First-principles data

1. a free-standing (011) film of 6 cation layers cut from polar orthorhombic (Pca21) HfO2, polar axis c, with 1 × (OH⁻ added on the positive face and H⁺ added on the negative face) per 37 Å² cell: r2SCAN+rVV10 (remark: not checked against measurements) mean bond distance from O to its 2 nearest-neighbor cations at the surface the polarization points away from 2.05 Å, Bader charge averaged over O atoms bound to 2 cations on the face with negative polarization charge -1.31 e, mean bond distance from O to its 3 nearest-neighbor cations at the surface the polarization points away from 2.11 Å, Bader charge averaged over O atoms bound to 3 cations on the face with negative polarization charge -1.31 e, ⟨d(M–OH)⟩ for μ_2-OH on the P− face 2.19 Å, mean Bader charge of μ_2-OH on the face at the negative end of the polarization -0.70 e